First-principles data

orthorhombic AlAs2B3NP in Amm2
functional: DFT (r2SCAN)
average nearest-neighbor distance around As (CN = 3): 2.045 Å